Computed values

compound & symmetry & system & method & remark & result \\
\hline
interstitially incorporated Pt in amorphous Ti$_{47}$N$_{33}$O$_{20}$ & - & relaxation started from the biggest holes in the network, averaged over sites & PBEsol on r2SCAN geometries & the same calculation in r2SCAN missed its lab check; a learned potential made the glass; the glass settled further at some sites; a lower path may be missing; single hops understate the barrier to diffusion & migration barrier of the lowest-energy single hop, relative to its starting site 2.14 eV; solution energy at the saddle point of the lowest-barrier hop, relative to bulk Pt 2.70 eV \\
the reaction AlH(dmap)* → AlH* + dmap* on Al-terminated NiAl(100) & - & dmap: 1-dimethylamino-2-propoxide & rev-vdW-DF2 & this method missed its lab check & reaction barrier measured from the adsorbed reactant 1.23 eV \\
α-cristobalite SiO2(101) with 4.9 single silanols per nm² & - & reaction O-WF5* + MeNH2 → O-WF4(NHMe)* + HF (co-reactant's ligand exchange; following O-H* + WF6 → O-WF5* + HF; the grafted W is bonded to one O of the surface), 1.63 nm² cell & transition-state theory on HSE06-D3(BJ)//r2SCAN+rVV10 with a ωB97M-V cluster correction & r2SCAN+rVV10 missed its lab check on barriers; a higher saddle may lie on the way; the products lie above the transition state & log10(k/s⁻¹) from the adsorbed state at 300 °C 6.2; log10(k/s⁻¹) from the adsorbed state at 400 °C 7.4 \\
wurtzite GaN & - & Mo$_\text{i}$, charge +4, atom: Ga with 4 N at 1.84 to 2.13 Å, 1 Mo at 2.44 Å and 3 Ga at 2.59 to 2.69 Å, 2.4 Å from the defect & DFT (r2SCAN) & - & ground-state partial charge on gallium from Bader analysis 1.50 e; Δq$_{Bader}$(Ga) relative to the pristine bulk -0.11 e \\
NH-terminated TiN(111) (1 ML of NH on the sites of the next N layer) & - & Cl atom (in BCl2; bonded to B; accepting 2 H bonds from N; one of 2 alike) of the adsorbed product of the step N-H* + BCl3 → N-BCl2* + HCl, surface concentration Γ = 1.08 nm⁻² & r2SCAN on r2SCAN+rVV10 geometries & an idealized termination; the product may have lower forms; the hole is probably overscreened in this small cell & Bader charge of Cl with the core hole (hole charge included) -0.05 e; extra electrons in the adsorbate's Bader volumes with the core hole relative to the ground state (overestimate of charge transfer) 0.45 \\
wurtzite-structured ZnO(10$\bar{1}$0) with no adsorbates & - & reaction SiH(NMe2)3 → SiH(NMe2)2* + NMe2* (dissociative adsorption), 1.34 nm² surface cell & r2SCAN+rVV10 & - & Si-O bond length of the newly formed bond in the product 1.63 Å; N-Zn bond length of the newly formed bond in the product 1.93 Å \\
perovskite cell of 8 BaTiO$_{3}$ units with co-substitution of 2 Ba by Ca and 2 Ti by Hf & - & stress-free SQS, one configuration, sp. gr. Cm, pseudocubic c ≥ b ≥ a & r2SCAN+rVV10 & not checked against measurements; the cell is polar, so this may be a frozen ferroelectric's response; includes local shifts around the defects & ionic polarization P$_{ion}$ (nominal charges) 28.7 μC/cm2 \\
aminated monoclinic HfO2(001), with 3.8 bridging NH2 and 3.8 bridging OH per nm² & - & O atom (in C6O6W; bonded to C; 4.7 Å above the adsorbate-free surface's top heavy atom) of reacted W(CO)6 (turned into C6H2NO6W (with NH2 from the slab, on Hf)), coverage 0.95 per nm² & r2SCAN ΔSCF on r2SCAN+rVV10 geometries & its lab check passed, but had no case like this; the surface is metastable, as it has a lower form; other products may be lower & O 1s core-level binding energy (CLBE, from the surface's pre-adsorption vacuum level, aligned to one measured peak) 537.21 eV; O 1s CLS relative to the substrate component 2.50 eV; O 1s XPS shift due to initial-state effects, measured from the substrate's own peak 1.94 eV; final-state component of the O 1s CLS (referenced to the substrate line) 0.56 eV \\
GeO$_{2}$-covered Ge(001) & - & Ge atom (bonded to 2 O at 1.75 to 2.04 Å and 2 Ge at 2.43 to 2.45 Å; 2.5 Å from the defect's centre; 1.0 Å into the Ge from the interface) at interstitial H (charge +1; 0.1 Å into the amorphous GeO2 from the interface) in a stack & r2SCAN ΔSCF on HSE06 geometries & atoms' shifts narrowly missed their lab check; one small model of the interface & Ge 2p core-level shift relative to the same atom in the defect-free structure 0.68 eV \\
Mo(110) covered by half a monolayer of O in 3-fold hollow sites with (2×1) periodicity & - & band of the in-plane vibration of H bonded to three Mo (the lower in wavenumber of 2 such; one mode per cell) at the reacting site after the step NH3 → NH2* + H* (NH3 dissociates at a bond to H), cell area 1.1 nm² & DFT (PBEsol) & such values missed their lab check in r2SCAN+rVV10; the product may have lower forms & ω$_{harm}$ 767 cm⁻¹ \\
MgZnO$_{2}$ (Pmc21) with 6.25% of the Zn sites occupied by Ga (1.3×10²¹ cm⁻³) & - & ordered alloy, neutral dopants in a periodic supercell, undoped r2SCAN lattice parameters, without SOC & LAK on r2SCAN geometries & the same calculation in HSE06 missed its lab check & computed electron-induced band gap change in the pristine host (jellium model, equal carrier density) -0.011 eV; absorption-edge upshift ΔE (undoped host + jellium, same electron concentration n) 1.085 eV; optical effective mass for the same electron doping modelled by a uniform neutralising background instead of dopants 0.504 m_e; intraband plasma frequency of the pure host at equal electron doping with a homogeneous neutralizing background 1.90 eV \\
monoclinic ZrO2 & P21/c & Mg on Zr's site next to a vacancy of O, charge -1, spin 1/2, on the O site with 3 Zr at a mean 2.09 Å, about C1 symmetry, nucleus: O with 4 Zr at 2.12 to 2.27 Å, 4.95 Å from the atom with the most spin & r2SCAN on HSE06 geometries & - & Voronoi spin population of the atom 0.009 electrons \\
F in-diffusion at Si-terminated PtSi(011) & - & axes b < a < c, 1.3 F atoms/nm², from its most stable site on the surface to that up to 2.37 Å deep & RPBE on rescaled rev-vdW-DF2 geometries & not checked against measurements; the saddle leads to a state with a displaced host atom & zero-point-exclusive overall barrier height 4.55 eV \\
bare θ-TaN(0001), ending in Ta & - & etch step CHF3(g) → CF (on 3 Ta) + F (on 1 Ta) + F (on 3 Ta) + H (on 1 Ta), where that H hasn't left its own atom, but only leans on the surface (CHF3 breaking its C-F bond), 0.89 nm² cell & r2SCAN+rVV10 & a structure isn't fully relaxed; the surface is metastable, as it has a lower form & change in zero-point energy from the adsorbed state to the transition state -0.07 eV \\
interstitial H atom near the interface of an Al$_{2}$O$_{3}$ layer on Ge(001) & - & 2.2 Å into the Ge from interface 2, the lower (001) face of Ge against Al2O3, bonded to 1 O at charge +1, bonded to 1 Ge at charge -1 & hybrid DFT (HSE06) & one site in one model; this method missed its lab check & isotropic 73Ge hyperfine parameter at the most spin-polarized atom in charge state 0 -97.0 MHz \\
In1 P1 & F$\bar{4}$3m, No. 216 & primary knock-on indium atom, PKA bonded to 4 P, 144-atom supercell, T = 0 K, recoil about 3° off [$\bar{1}$$\bar{1}$$\bar{1}$] and 68° from the direction to a bonded neighbor, impact parameter 2.2 Å with the P atom 4.4 Å ahead & r2SCAN molecular dynamics & - & peak kinetic energy of any non-PKA atom (6.91 eV recoil) 1.3 eV; peak kinetic energy of any non-PKA atom (8.29 eV recoil) 1.7 eV; peak kinetic energy of any non-PKA atom (11.9 eV recoil) 0.7 eV \\
saturated AlN(10$\bar{1}$0) with one Al–NH$_{2}$ bond per topmost Al and one N–H bond per topmost N & - & band of the N-H stretch of weakly hydrogen-bonded NH bonded to three Al (one mode per cell) at the reacting site before the step N-H* + MoO2Cl2 → N-MoO2Cl* + HCl, cell area 0.9 nm² & r2SCAN+rVV10 & not checked against measurements & infrared band strength per cell for out-of-plane polarisation 16 km/mol \\
AlN (000$\bar{1}$) face covered with adsorbed hydrogen & - & neutral Ga atom on Al's site, 3/4 ML H, 1.00 nm² supercell & RPBE//r2SCAN+rVV10 & r2SCAN+rVV10 missed its lab check & total-energy difference E$_{2nd}$ layer − E$_{6th}$ layer -0.08 eV; segregation energy to the 4th atomic layer from the 6th (negative = energetically favored) -0.01 eV \\
(110) surface of aluminum, initially bare, with 6.7 fluorine atoms added per square nanometer & - & recoil ejection of F from the surface, outward normal impulse on an outermost fluorine atom bound to 1 surface aluminum atom, recoil energy 8.173 eV, one trajectory in a 0.90 nm² simulation cell at 0 K & r2SCAN molecular dynamics & - & net potential-energy increase ΔE$_{p}$ after 6.17 fs 1.82 eV; net potential-energy increase ΔE$_{p}$ after 13.52 fs 3.78 eV; net potential-energy increase ΔE$_{p}$ after 21.04 fs 5.01 eV; net potential-energy increase ΔE$_{p}$ after 32.37 fs 6.08 eV; net potential-energy increase ΔE$_{p}$ after 46.26 fs 6.60 eV; net potential-energy increase ΔE$_{p}$ after 59.25 fs 6.56 eV \\
amorphous indium-zinc oxide (5:1 In:Zn) & - & In atom (bonded to 5 O; 3.88 Å from the defect) at an O vacancy with one H 2.8 Å away (charge -1; as H on metal; the missing O was bonded to 2 In and 1 Zn; the metals nearest to the vacant site are In at 1.8 Å, Zn at 1.9 Å, In at 2.5 Å, Zn at 2.7 Å and In at 3.6 Å) & DFT (r2SCAN) & not checked against measurements; a learned potential made the glass; it may ionize in a larger cell; metals trap two of the electrons, and in HSE06 such forms are almost never as stable as charge +1; without the cell's charged background, about 0.2 eV higher per unit of positive charge; with the core hole its sign may differ & initial-state chemical shift of the In 1s binding energy from its mean in the defect-free film 0.00 eV; initial-state chemical shift of the In 1s XPS binding energy from the same atom's defect-free value 0.12 eV \\
the gas-phase protolysis TaCp(CO)4 + HCOOH → Ta(HCOO)(CO)4 + CpH & - & - & r2SCAN-D4//ωB97X-D3(BJ) & the same calculation in ωB97M-V missed its lab check on transition metals' reaction enthalpies & H(products) − H(reactants) at 298 K 70.3 kJ/mol \\
Si(OEt)4 adsorbed on bare Cu(100) & - & non-dissociative adsorption, θ = 0.99 nm⁻² & vdW-DF2 & the same calculation in r2SCAN+rVV10 missed its lab check & adsorption energy, defined as E(adsorbate/surface) − E(surface) − E(free adsorbate) -0.89 eV \\
otherwise clean Si$_{0.5}$Ge$_{0.5}$(001)-(2×1) strained to the Si lattice constant (−2.0%) & - & reaction SnH2* → SnH* + H* (decomposition of an adsorbed fragment; the group's H moves to a surface Si atom that is two bonds from its site) bridging the two atoms of one dimer (Si and Si), 2.36 nm² surface cell & RPBE//r2SCAN+rVV10 & not checked against measurements; one random arrangement of the alloy & E$_{rxn}$ -0.67 eV \\
Y$_{2}$Si$_{2}$O$_{7}$ in the amorphous state & - & one He atom & transition-state theory on rev-vdW-DF2 on r2SCAN+rVV10 geometries & not checked against measurements; a learned potential made the glass; uncertain by an order of magnitude or more; a real film may be far more permeable & log₁₀[P/(mol m⁻¹ s⁻¹ Pa⁻¹)] for the dilute gas at 25 °C, 5-cell median -36.6; log₁₀[P/(mol m⁻¹ s⁻¹ Pa⁻¹)] for the dilute gas at 200 °C, 5-cell median -28.1; log₁₀[P/(mol m⁻¹ s⁻¹ Pa⁻¹)] for the dilute gas at 400 °C, 5-cell median -23.8; log₁₀[P/(mol m⁻¹ s⁻¹ Pa⁻¹)] for the dilute gas at 900 °C, 5-cell median -19.3 \\